compound, symmetry, theory, formation energy per atom [eV per atom]
TlLa2ScO6, P21/c, r2SCAN, -3.0
Ti4VIr3, I4/mmm, r2SCAN, -0.8